[DD-PBE0 on HSE06 geometries] diamond (carbon), substitutional Y (Y(C)), charge 0, spin 1/2, about Cs symmetry, nucleus: C with 4 C at 1.51 to 1.56 Å, 2.19 Å from the atom with the most spin, mean of 2 alike: isotropic ¹³C hyperfine coupling a = 28.2 MHz, axial ¹³C hyperfine coupling b (A∥ = a + 2b) = 2.91 MHz, net spin on the atom (in its Voronoi cell) = 0.025 electrons
[HSE06] 4H-SiC (space group P63mc), Al on Si's site next to Si on C's site, 4H polytype, charge 0, spin 1/2, on the quasi-cubic site of C and the quasi-cubic site of Si, about C3v symmetry, nucleus: C with 4 Si at 1.87 to 1.90 Å, 3.2 Å from the atom with the most spin, mean of 3 alike: principal ¹³C hyperfine value (smallest in size) = 8.54 MHz, principal ¹³C hyperfine value (middle in size) = 8.88 MHz, principal ¹³C hyperfine value (largest in size) = 18.1 MHz, core-polarization part of the isotropic ¹³C hyperfine coupling = -3.18 MHz